DFT results

Crystal & Space group & Case & expt. & Theory & Remark & Computed bandgap [eV] \\
\hline
GdTlSe2 & R-3m, rhombohedral & - & - & GGA-PBEsol & - & 0.32 \\
O$_4$TiW & I4$_1$md, no. 109 & - & - & GGA-PBEsol & - & 0.00 \\
C$_{10}$H$_{10}$O$_4$S$_2$ & P$\bar{1}$, no. 2 & - & - & r²SCAN+D3(BJ) & - & 3.07 \\
Ni$_4$Si & P4/nmm, no. 129 & keeping the Pt$_4$Si lattice & - & GGA-PBEsol & - & 0.00 \\
S$_3$Sb$_4$Se$_2$Te & P3m1, no. 156 & - & - & GW (G0W0 from HSE06) & - & 0.77 \\
Mg2FeH6 & Fm-3m & +6.75% shear strain between [110] and [001] & - & WC & - & 1.79 \\
CdTe (cadmium telluride) & R$\bar{3}$m, no. 166 & - & CdTe (F-43m): band gap 1.47 eV (direct) & HSE06+D3 & - & 1.24 \\
Zr2Sn3S4Se6 & P3m1 & - & - & HSE12s & - & 1.01 \\
LiGaTe2 & I4/mcm & on the lattice of InGaTe2 & unstrained LiGaTe2 (chalcopyrite, I-42d): band gap 2.31 eV & r²SCAN & - & 0.67 \\
InLuO$_3$ & R3c, no. 161 & keeping the LuBiO$_3$ lattice & - & HSE & - & 2.81 \\
In2Ga3As5 & Imm2 & - & Ga0.6In0.4As (alloy, F-43m): band gap 0.9 eV (polycrystal, direct, n-type, extrapolated to 0 K, optical absorption) & HSE & - & 0.80 \\
Co3Ni5Ge4 & P3m1 & - & - & GGA-PBEsol & - & 0.00 \\
Br$_6$CdSn & R$\bar{3}$, no. 148 & - & - & HSE & - & 1.97 \\
Al$_4$MgSe$_8$Zn & R3m, no. 160 & - & - & HSE & - & 1.71 \\
Au2NiSn & P4/mmm & - & - & GGA-PBEsol & - & 0.00 \\
Ga3AlN3P & R3m & -1.5% biaxial strain in the (0001) plane & - & r²SCAN & - & 0.36 \\
As$_2$TeZn & R3m, no. 160 & - & - & LC-ωPBE & doubtful: the step to a band edge, which was taken from another method's bands, may not hold here & 4.60 \\
BaCaN$_4$ & C2, no. 5 & +3% shear deformation between [001] and [010] & - & HSE & - & 0.00 \\
Co9ZnGa2 & P4/mmm & -4.5% biaxial strain in the (001) plane & - & r²SCAN & - & 0.00 \\
Ga$_2$InLa$_6$ & P$\bar{6}$2m, no. 189 & - & - & r²SCAN & - & 0.00 \\
Sb$_2$Se$_2$Te & R3m, no. 160 & - & - & HSE06+D3 & - & 0.65 \\
K$_2$O$_2$Sr & P$\bar{3}$m1, no. 164 & - & - & HSE & - & 0.94 \\
Se$_4$Sn$_3$Te$_2$ & P3m1, no. 156 & under 3 GPa pressure & - & HSE06+D3(BJ) & - & 0.00 \\
Co$_5$Mn$_4$ & I4/mmm, no. 139 & +3.6% axial strain in the [100] direction & - & r²SCAN & - & 0.00 \\
α-tantalum hemicarbide & - & +3.38% shear deformation between [1$\bar{1}$00] and [0001] & unstrained Ta2C (P-3m1): band gap 0 eV (a metal, no gap) & HSE & - & 0.00 \\
Na2AgTl3S6 & C2/m & +2.25% biaxial strain in the (001) plane, other dimensions held & - & sX-LDA & - & 0.70 \\
Mo$_2$S$_3$Se$_3$Ta & Cm, no. 8 & ε$_{biax}$ = +1.5% in the (001) plane, all other strains zero & - & LDA & - & 0.00 \\
T′-lanthanum cuprate & I4/mmm, no. 139 & +3.6% shear deformation between [001] and [110] & - & r²SCAN & - & 0.00 \\
Ga$_2$In & I4/mmm, no. 139 & +3% axial strain in the [100] direction & - & HSE & - & 0.00 \\
Ag$_2$VZn$_5$ & I4/mmm, no. 139 & - & - & PBEsol+DMFT & - & 0.00 \\
F$_{14}$N$_2$Pd & I4/m, no. 87 & - & - & HSE06+D3 & - & 4.77 \\
Cd2HgZn2Se5 & R3m & on the lattice of Mg2HgZn2Se5 & - & AK13 & - & 1.50 \\